Computed values

Cr<sub>11</sub>K<sub>3</sub>S<sub>18</sub> (C2/m, No. 12) by r²SCAN => computed E<sub>g</sub> (direct) 1.42 eV